An ordered monolayer of the alkyne C12H5F17 (R-C≡CH → RCC* + ½ H2, R = 1H,1H,2H,2H-perfluorodecyl) on bare Co(0001) (3.81 molecules per nm², 2 per cell) was studied in BEEF-vdW on rev-vdW-DF2 geometries (remark: not checked against measurements; uncertain by about 0.2 μB), where its Δμ_spin of the ferromagnetic slab (coated − uncoated) equals -1.2 μB per molecule.
Within optB88-vdW on rev-vdW-DF2 geometries, an ordered monolayer of the phosphonic acid C11H25O3P (R-PO(OH)2 → RPO3H* + ½ H2, R = undecyl) on unmodified nickel (111) (4.81 molecules per nm², 1 per cell) (remark: not checked against measurements; uncertain by about 0.2 μB) is found to have a Δμ_spin of the ferromagnetic slab (coated − uncoated) of 0.2 μB per molecule.